{"compound": "Co3Si4", "space_group": "C2/m", "method": "r2SCAN", "net magnetic moment μ [μB/atom]": 0.00}
{"compound": "orthorhombic Eu1 Ge1 Se4 Sr1", "space_group": "Ama2, orthorhombic", "method": "HSE06", "computed band gap [eV]": 1.89}
{"compound": "monoclinic ordered Zr₂Te₂.₅Se₀.₅", "space_group": "C2/m, monoclinic", "method": "HSE06", "computed Eg^SOC [eV]": 0.00}
{"compound": "Ce6Am4O19", "space_group": "Cm", "method": "r2SCAN", "electronic density of states N(EF) with SO coupling [per eV per atom]": 0.34}